Calculated properties

We ran SG4 on TiTa2Nb2 (C2/m) and found that its calculated band gap is 0.0 eV.
We ran hybrid DFT (HSE06) on B5As3Sb2(100) (C2) (7.8 Å thick) (remark: doubtful: it includes the strain energy of another functional's geometry) and found that its surface energy is 1.7 J/m2.
When Y3PtGa3Sn2 (P-62m) is calculated with DFT (PBEsol), the bulk modulus is 77 GPa.
We ran hybrid DFT (HSE06) on a neutral C vacancy defect (VC) in Zr3NbC2N2 (P-6m2) (supercell size: 32 atoms, reference: pure elements) (remark: doubtful: it includes the strain energy of another functional's geometry) and found that its formation energy is 0.8 eV.
When the (100) surface of SrIrNiSb2 (P4/nmm) (6.8 Å film) is calculated with DFT (PBEsol), the density of states within about 0.2 eV of the Fermi level is 0.770 states/eV per atom.
When the (100) surface of BaZnTiSe4 (P4/nbm) (12.2 Å film) is calculated with DFT (PBEsol), the surface energy is 0.2 J/m2.
When a Cs-for-Ba substitution (CsBa) in Ba2HfTaO6 (Fm-3m) (1 out of 8) is calculated with r2SCAN+SOC, the density of states within about 0.4 eV of the Fermi level is 0.175 states/eV per atom.
When a P-for-Po substitution (PPo) in Ba2CdPoO6 (Fm-3m) (1 out of 4) is calculated with DFT (PBEsol), the net spin moment of the cell is 1.074 μB and the largest spin moment on one atom is 0.157 μB.
When Cs2TlAs(010) (Amm2) (5.6 Å thick) is calculated with HSE12, the electron affinity is 0.8 eV.
We ran DFT (r2SCAN) on a slab model of the (100) surface of VRhAs (t ≈ 12 Å, outermost As atoms replaced with Bi) (remark: doubtful) and found that its work function is 3.6 eV.
We ran PBEsol+D3 on ordered AlAs0.6Sb0.4 (Imm2) and found that its calculated smallest direct gap is 0.694 eV.
When V4InC2As(11-20) (P-6m2) (7.6 Å thick) is calculated with DFT (PBEsol), the work function is 4.1 eV.
We ran DFT (PBEsol) on Pd8As2P(100) (C2/m) (13.5 Å thick) and found that its surface energy is 1.3 J/m2.
We ran DFT (PBEsol) on a slab model of the (010) surface of Co2Ni3As2 (ca. 11 Å thick, in the ordered crystal's own setting, outermost Co sites occupied by Mn) and found that its mean distance to the nearest neighbour is 2.312 Å, its height between the outermost atoms is 10.59 Å and its distance from a replaced site to the nearest atom of the rest of the film is 2.379 Å.
We ran hybrid DFT (HSE06) on Nb substituting for Pt in Pt (Fm-3m) (12.5% Nb) and found that its density of states within about 0.4 eV of the Fermi level is 0.697 states/eV per atom.
When a neutral He interstitial defect (He_i) in BaRhO6I (P312) (27-site supercell) is calculated with hybrid DFT (HSE06), the calculated widest gap near the Fermi level is 3.522 eV and the calculated gap between filled and empty levels is 3.522 eV.
We ran DFT (r2SCAN) on a Ni-for-Pd substitution (NiPd) in HfCoPdIn (F-43m) (1 out of 8) (remark: doubtful: it includes the strain energy of another functional's geometry) and found that its substitution energy is 1.1 eV.
We ran SOGGA on TaNi7As2(100) (I4/mmm) (3.7 Å thick) (remark: doubtful: it includes the strain energy of another functional's geometry) and found that its surface energy is 2.0 J/m2.
We ran PBEsol+DMFT on CrN (I4/m) and found that its largest lasting moment of a d shell in the paramagnet is 0.349 μB and its largest instantaneous moment of a d shell is 1.937 μB.
When Zr2Co2Al(100) (Immm) (6.0 Å thick) is calculated with DFT (PBEsol), the calculated band gap is 0.0 eV.
We ran hybrid DFT (HSE06) on LaIrSbO6(11-20) (P312) (5.3 Å thick) and found that its largest spin moment on one atom is 0.430 μB.
When Cr substituting for Cd in CdSe (Fm-3m) (1 in 27) is calculated with DFT (r2SCAN), the lattice constant a is 5.675 Å, the mean distance from the doped site to its 6 nearest neighbours is 2.636 Å and the change in volume per atom is -0.561 %.
We ran DFT (r2SCAN) on Zn substituting for Pt in L12 Pt3Ag (Pm-3m) (1 in 24) and found that its lattice constant a is 3.968 Å, its mean distance from the doped site to its 12 nearest neighbours is 2.783 Å and its change in volume per atom is -0.235 %.
When Se substituting for F in LaSF (P-6m2) (1 in 18) is calculated with hybrid DFT (HSE06) (remark: doubtful: it includes the strain energy of another functional's geometry), the substitution energy is 7.5 eV.